Simulation summary

- Nb in Im-3m, Pd migration by the interstitial mechanism: optB86b-vdW on r2SCAN geometries (remark: the same calculation in r2SCAN missed its lab check) height of the highest saddle point above the substitutional configuration of the diffusing atom 3.73 eV